[r2SCAN meta-GGA] MnAl2Si (space group P63/mmc): crystal density = 4.17 g/cm^3, energy above the convex hull of competing phases = 58 meV per atom, cohesive energy = 3.96 eV atom⁻¹, N(EF) = 0.30 per eV per atom
[r2SCAN meta-GGA] Cu3PSe4 (copper selenophosphate) (space group I-42m): crystal density = 5.46 g/cm^3, cohesive energy = 3.35 eV atom⁻¹
[r²SCAN+rVV10] LaGe (lanthanum monogermanide) (space group Pnma), no spin: crystal density = 6.59 g/cm^3, cohesive energy = 5.08 eV atom⁻¹, N(EF) = 0.785 per eV per atom
[r²SCAN+rVV10] Cu(H2PO2)2 (space group Pbca): crystal density = 2.84 g/cm^3, energy above the convex hull of competing phases = 176 meV per atom, cohesive energy = 3.95 eV atom⁻¹
[r2SCAN meta-GGA] ZnTi2N (space group Cmcm): crystal density = 5.78 g/cm^3, energy above the convex hull of competing phases = -8 meV per atom, cohesive energy = 5.08 eV atom⁻¹, N(EF) = 0.52 per eV per atom
[r²SCAN+rVV10] Ba5Bi2O2 (space group P4/mmm): crystal density = 6.19 g/cm^3, energy above the convex hull of competing phases = 42 meV per atom, cohesive energy = 4.37 eV atom⁻¹
[r2SCAN meta-GGA] In5Ag2Ba (space group Immm): crystal density = 7.41 g/cm^3, energy above the convex hull of competing phases = 30 meV per atom, cohesive energy = 2.78 eV atom⁻¹, N(EF) = 0.33 per eV per atom
[r²SCAN+rVV10] delafossite AgScO2 (space group R-3m): crystal density = 5.63 g/cm^3, energy above the convex hull of competing phases = -24 meV per atom, cohesive energy = 5.80 eV atom⁻¹
[r2SCAN meta-GGA] Ba3Mn2O8 (barium manganate(V)) (space group R-3m): crystal density = 5.34 g/cm^3, energy above the convex hull of competing phases = -62 meV per atom, cohesive energy = 5.28 eV atom⁻¹; vs experiment: density = 5.25 g/cm³
[r2SCAN meta-GGA] AuGdTe2 (space group P3m1): crystal density = 8.10 g/cm^3, energy above the convex hull of competing phases = 89 meV per atom, cohesive energy = 3.97 eV atom⁻¹
[DFT (PBEsol)] VTaC (space group P3m1): crystal density = 11.09 g/cm^3, energy above the convex hull of competing phases = 58 meV per atom, N(EF) = 0.31 per eV per atom
[r2SCAN meta-GGA] Al4SnO8 (space group C2/m): crystal density = 4.29 g/cm^3, energy above the convex hull of competing phases = 37 meV per atom, cohesive energy = 6.04 eV atom⁻¹
[r²SCAN+U] NaGe2VO6 (space group C2/c): crystal density = 4.52 g/cm^3, energy above the convex hull of competing phases = -21 meV per atom
[r2SCAN meta-GGA] Ti5N2 (space group C2/c): crystal density = 4.83 g/cm^3, energy above the convex hull of competing phases = 30 meV per atom, cohesive energy = 5.93 eV atom⁻¹, N(EF) = 0.52 per eV per atom
[r²SCAN+rVV10] TeBrCl (space group P2_1/c): crystal density = 4.42 g/cm^3, energy above the convex hull of competing phases = 141 meV per atom, cohesive energy = 2.13 eV atom⁻¹
[r2SCAN meta-GGA] Ir3Fe2 (space group I4/mmm): crystal density = 17.01 g/cm^3, energy above the convex hull of competing phases = 50 meV per atom, cohesive energy = 6.26 eV atom⁻¹, N(EF) = 0.78 per eV per atom
[r2SCAN meta-GGA] Ga2Cu3Sr (space group Cmmm): crystal density = 6.87 g/cm^3, energy above the convex hull of competing phases = 64 meV per atom, cohesive energy = 3.43 eV atom⁻¹, N(EF) = 0.41 per eV per atom
[r2SCAN meta-GGA] V3S (space group I-42m): crystal density = 6.15 g/cm^3, energy above the convex hull of competing phases = 43 meV per atom, cohesive energy = 4.86 eV atom⁻¹, N(EF) = 0.76 per eV per atom
[r2SCAN meta-GGA] Ba4Ta4O11 (space group P4/mmm): crystal density = 8.81 g/cm^3, energy above the convex hull of competing phases = 130 meV per atom, cohesive energy = 6.70 eV atom⁻¹, N(EF) = 0.21 per eV per atom
[r2SCAN meta-GGA] Ru2LaSi2 (space group I4/mmm), no spin: crystal density = 7.38 g/cm^3, cohesive energy = 6.12 eV atom⁻¹, N(EF) = 0.371 per eV per atom
[r2SCAN meta-GGA] MnFe4Al3 (space group P4/mmm): crystal density = 5.82 g/cm^3, energy above the convex hull of competing phases = 107 meV per atom, cohesive energy = 4.23 eV atom⁻¹, N(EF) = 0.46 per eV per atom
[r2SCAN meta-GGA] Ag2LiF4 (space group Fddd): crystal density = 5.29 g/cm^3, energy above the convex hull of competing phases = 43 meV per atom, cohesive energy = 3.30 eV atom⁻¹, N(EF) = 0.24 per eV per atom
[r2SCAN meta-GGA] GdY3V4O16 (space group C222): crystal density = 4.56 g/cm^3, energy above the convex hull of competing phases = 1 meV per atom, cohesive energy = 6.64 eV atom⁻¹
[r2SCAN meta-GGA] Pb2MnLu (space group Pbam): crystal density = 11.16 g/cm^3, energy above the convex hull of competing phases = 40 meV per atom, cohesive energy = 3.52 eV atom⁻¹, N(EF) = 0.48 per eV per atom
[r2SCAN meta-GGA] Hf4C3 (space group R-3m): crystal density = 12.51 g/cm^3, energy above the convex hull of competing phases = 36 meV per atom, cohesive energy = 7.85 eV atom⁻¹, N(EF) = 0.37 per eV per atom
[revTPSS] Mn5Ge (space group Cmmm): crystal density = 8.29 g/cm^3, N(EF) = 0.83 per eV per atom
[r2SCAN meta-GGA] Ga3Ni2Ca (space group Cmcm): crystal density = 6.28 g/cm^3, energy above the convex hull of competing phases = -24 meV per atom, cohesive energy = 3.83 eV atom⁻¹, N(EF) = 0.48 per eV per atom
[r²SCAN+rVV10] NaB3S5 (space group P1): crystal density = 2.14 g/cm^3, energy above the convex hull of competing phases = 20 meV per atom, cohesive energy = 4.61 eV atom⁻¹
[r2SCAN meta-GGA] FeTcTi2 (space group Fm-3m): crystal density = 7.43 g/cm^3, energy above the convex hull of competing phases = 6 meV per atom, cohesive energy = 5.45 eV atom⁻¹, N(EF) = 0.47 per eV per atom
[r²SCAN+rVV10] P2Se3 (diphosphorus triselenide) (space group C2/m): crystal density = 4.35 g/cm^3, energy above the convex hull of competing phases = 82 meV per atom, cohesive energy = 3.03 eV atom⁻¹
[r2SCAN meta-GGA] CuPd4Fe3 (space group P4/mmm): crystal density = 10.01 g/cm^3, energy above the convex hull of competing phases = 16 meV per atom, cohesive energy = 4.41 eV atom⁻¹, N(EF) = 0.45 per eV per atom
[optB86b-vdW] SrCu6As4 (space group I4/mmm): crystal density = 6.90 g/cm^3, energy above the convex hull of competing phases = 41 meV per atom, N(EF) = 0.32 per eV per atom